MS2 gives AgHg2ScSe4 [I-42m] (on the lattice of AgHg2AlSe4) a computed energy gap of 0.84 eV. DFT-HSE06 predicts that ordered In0.4Al0.6P [Imm2] (using the In2Al3As5 cell parameters) has a computed energy gap of 2.07 eV. Measurements on AgO (P21/c) find a formation enthalpy of -3 kcal/mol, or -0.065 eV/atom (298 K). DFT-HSE06 predicts that silver(I,III) oxide [P42/mmc] (remark: doubtful: it includes the strain energy of another functional's geometry) has a formation energy of 0.19 eV/atom. DFT-PBEsol predicts that ordered In0.5Al0.5P0.25Sb0.25As0.5 [Pm] (remark: doubtful) has a direction-averaged optical dielectric constant of 13.18 and a direction-averaged n(0) of 3.630. DFT-r2SCAN gives ordered ScMg0.5Zn0.5 [P4/mmm] a formation energy of -0.23 eV/atom. DD-r2SCANH+SOC predicts that BeMg3S2SeTe [Cm] (under uniaxial strain of +1.6% in the [010] direction) has a computed minimum vertical band gap of 4.154 eV. DFT-PBEsol predicts that MoRu2 [P-6m2] has a (ρλ)_c of 8.563 10⁻¹⁶ Ω m². DFT-r2SCAN predicts that full-Heusler Co2SiTi has a N(E) within ~0.2 eV of EF of 0.213 states/eV per atom, a Fermi velocity averaged over the Fermi surface of 4.152 10⁵ m/s, a spin polarization around the Fermi energy of 100 % and a maximum site-projected spin moment of 1.164 μ_B. DFT-PBEsol gives YSc3O8 [Cm] (-1.6% biaxial strain in the (010) plane) a strain energy Es of 4.338 meV per atom and an average in-plane normal stress (+ tensile, − compressive) of -3.883 GPa. DFT (LDA) predicts that wurtzite aluminum nitride (-1.6% (11-20) biaxial strain) has a strain energy Es of 6.687 meV per atom and an average in-plane normal stress (+ tensile, − compressive) of -6.574 GPa. DFT-r2SCAN predicts that Cd4Te3Se [P-43m] has a κl,avg (300 K) of 4.800 W/mK and an average lattice thermal conductivity of the isotopically pure crystal at 300 K of 4.853 W/mK. PET-OMat-S (machine-learned potential) predicts that AgLa2Mg [Fm-3m] (remark: without LO-TO splitting) has a highest-frequency Γ mode without LO–TO splitting of 194 cm⁻¹.